Calculated properties

Within r²SCAN+rVV10, a short-circuited W(110)/Hf0.5Zr0.5O2(001)/W(110) capacitor with a polar Pca2_1 film (8 cation planes thick, ordered alloy, bcc W strained to fit the film, abrupt single-domain model, polarization counted from cubic fluorite, at the interface that the polarization points toward) (remark: not checked against measurements) is found to have a 2D density of Hf(film)···W(electrode) close contacts of 15.1 per nm², a d_min(Hf_film–W_electrode) of 2.85 angstrom and an average Hf–W contact length (Hf in the film, W in the electrode) of 3.30 angstrom.
Within r²SCAN, an O atom (bonded to 2 In and 2 Ga; 3.79 Å from the defect) at interstitial H (charge -1; as a hydroxyl; nearest metals Ga at 2.4 Å, Zn at 2.7 Å, In at 2.7 Å, Ga at 2.9 Å and Ga at 3.0 Å) in glassy InGaZnO4 (remark: not checked against measurements; a learned potential made the glass; metals trap two of the electrons, and in HSE06 such forms are almost never as stable as charge +1; includes a lasting rearrangement of the glass; without the cell's charged background, about 0.2 eV higher per unit of positive charge; with the core hole its sign may differ) is found to have a ΔEB(O 1s, initial state) with respect to the pristine-film O average of 0.44 eV and a change in the atom's initial-state O 1s binding energy on introducing the defect of -0.06 eV.
Within r²SCAN on r²SCAN+rVV10 geometries, an O atom (bonded to C and Ti; one of 3 alike) of gaseous trimethoxo(pentamethylcyclopentadienyl)titanium (Ti(C5Me5)(OMe)3) (free molecule) is found to have an atoms-in-molecules (AIM) charge on O in the ground state of -1.15 e, an atoms-in-molecules (AIM) charge on O with the core vacancy present and its charge counted of -0.69 e and a full span of initial-state O 1s XPS shifts within the set of like atoms (highest − lowest) of 0.38 eV.
Ti(N(CH3)2)2 adsorbed on a (110)-oriented, aluminum-terminated Al3Ti substrate was studied in rev-vdW-DF2, where its shortest adsorbate-surface Ti-Ti bond length equals 2.60 angstrom, its nearest-neighbour Ti_ads–Al_surf distance equals 2.83 angstrom, its nearest-neighbour N_ads–Al_surf distance equals 2.02 angstrom, its intramolecular Ti–N bond length of the adsorbed species equals 2.10 angstrom and its intramolecular C–N bond length of the adsorbed species equals 1.48 angstrom.
An O atom (neighbours Ga at 1.90 Å (which has 3 O), In at 2.21 Å (5 O), In at 2.35 Å (6 O), In at 2.41 Å (6 O); 2.64 Å from the defect) at interstitial H (charge -1; as H on metal; nearest metals Ga at 1.6 Å, Ga at 2.1 Å, Zn at 2.9 Å, Ga at 3.2 Å and Ga at 3.2 Å) in In-Ga-Zn oxide (amorphous, 2:1:2 metal atomic ratio) was studied in r²SCAN (remark: not checked against measurements; a learned potential made the glass; usually not the lowest form at this charge; without the cell's charged background, about 0.2 eV higher per unit of positive charge; with the core hole its sign may differ), where its ΔEB(O 1s, initial state) with respect to the pristine-film O average equals 0.06 eV and its change in the atom's initial-state O 1s binding energy on introducing the defect equals -0.25 eV.
Within r²SCAN+rVV10, Lu-doped wurtzite GaN with Lu on 16.7% of cation sites ((0001) film, +3% epitaxial strain, one Ga40Lu8N48 SQS supercell) is found to have a density ρ of 6.725 g/cm³, an effective polar phonon frequency perpendicular to c of 491 cm^-1 and an effective polar phonon frequency along the c axis of 444 cm^-1.
the aqueous [Fe(NH3)4(H2O)2]³⁺ ion (sextet state, octahedral geometry) was studied in B3LYP-D4/C-PCM with 12 explicit outer waters, where its avg. d(Fe–NH3) equals 2.143 angstrom, its average Fe–OH₂ bond length equals 2.057 angstrom, its count of donated hydrogen bonds to outer-sphere water equals 12 and its number of HOH···solute hydrogen bonds from the outer waters equals 1.
Cleavage on the (110) plane of PbTe (lead telluride) (Fm-3m) (cleaved between atomic layers 2.31 Å apart, each surface terminated by both Pb and Te) was studied in r²SCAN, where its unrelaxed separation energy at an opening displacement of 0.15 Å equals 0.021 J m-2, its unrelaxed separation energy at an opening displacement of 0.3 Å equals 0.073 J m-2, its unrelaxed separation energy at an opening displacement of 0.45 Å equals 0.144 J m-2, its unrelaxed separation energy at an opening displacement of 0.6 Å equals 0.224 J m-2, its unrelaxed separation energy at an opening displacement of 0.66 Å equals 0.257 J m-2 and its unrelaxed separation energy at an opening displacement of 0.8 Å equals 0.333 J m-2.